First-principles data

| crystal | case | functional | remark | result |
|---|---|---|---|---|
| freestanding (111)-oriented HfO2 thin film 5 cation layers thick, cut from the ferroelectric orthorhombic Pca2_1 phase | polar axis [001], HCl-covered surfaces (3 HCl/45 Å² each) | PBEsol on r²SCAN+rVV10 geometries | not checked against measurements; includes the effect of the field from its faces' net charge | excess energy per surface area (mean of both faces, relative to the crystal and free HCl at 0 K) 0.023 J/m² |
| freestanding (001)-oriented ZrO2 thin film 3 cation layers thick, cut from the ferroelectric orthorhombic Pca2_1 phase | polar axis along c, clean surfaces | r²SCAN on r²SCAN+rVV10 geometries | not checked against measurements; includes the effect of the field from its faces' net charge; it may have no barrier to the lower form; only metastable | excess energy per surface area (mean of both faces, relative to the crystal) 2.190 J/m²; energy relative to the bulk monoclinic (P21/c) phase 1266.2 meV per cation |
| a free-standing (0001) film of 6 cation layers cut from wurtzite (P63mc) GaN | 2×2 cell, with 2 × (OH⁻ added on the positive face and H⁺ added on the negative face) per 35 Å² cell | r²SCAN on r²SCAN+rVV10 geometries | not checked against measurements; unsure, as the film's gap is nearly or fully closed in r2SCAN+rVV10; includes the effect of the field from its faces' net charge | excess energy per surface area (mean of both faces, relative to the crystal and free H2O at 0 K) 1.050 J/m²; energy relative to the bulk wurtzite (P63mc) phase and free H2O at 0 K 191.8 meV per cation; energy change from the bare film (per pair of charges put on the faces, taking up H2O, negative if favorable) -4.927 eV |
| a free-standing (101) film of 8 cation layers cut from polar orthorhombic (Pca21) Hf0.5Zr0.5O2 | polar axis c, Hf and Zr in alternate planes, with 3 H2O taken up on each face per 37 Å² cell | LDA on r²SCAN+rVV10 geometries | not checked against measurements; includes the effect of the field from its faces' net charge; it may have no barrier to the lower form; only metastable | excess energy per surface area (mean of both faces, relative to the crystal and free H2O at 0 K) -0.332 J/m²; energy relative to the bulk monoclinic (P21/c) phase and free H2O at 0 K -52.2 meV per cation |